crystal & space group & case & method & strain energy per atom [meV per atom] & mean in-plane stress (negative in compression) [GPa] \\
\hline
LiAlW2O8 & P2 & -1.5% biaxial strain in the (100) plane & PET-OMAD-S (machine-learned potential) & 4.068 & -4.300 \\